Simulation summary

| Formula | System | Method | Remark | Result |
|---|---|---|---|---|
| bare, unpassivated (111) Cu<sub>2</sub>O | surface Cu atom (bonded to H and O; 1.0 Å below the adsorbate-free surface's top heavy atom; one of 2 alike) beside reacted SiH4 (split into SiH3 (on Cu and O) and H (on Cu)), coverage = 0.81/nm2 | HSE06 ΔSCF on r2SCAN+rVV10 geometries | its lab check passed, but had no case like this; another termination may be more stable; the surface is metastable, as it has a lower form; includes a rearrangement of the slab; other products may be lower; less sure for a transition metal in a compound | E<sub>B</sub>(Cu 2p3/2) − E<sub>B</sub>(substrate Cu 2p3/2) 0.48 eV |
| H-covered Si(100)-p(2×1) with all dimers doubly occupied (one H per dimer Si) | Cu atom (in C5H7CuO2; bonded to 2 O, and to 2 Si of the surface) of the adsorbed product of the step Si-H* + Cu(acac)2 → Si-Cu(acac)* + Hacac, coverage = 0.85/nm2 | PBEsol ΔSCF on r2SCAN+rVV10 geometries | not checked against measurements; the product may have lower forms; less sure for a transition metal in a compound | core-level Cu 2p3/2 binding-energy shift (relative to Cu bonded to 2 O and 2 C in gaseous Cu(hfac)(vtms)) -2.29 eV |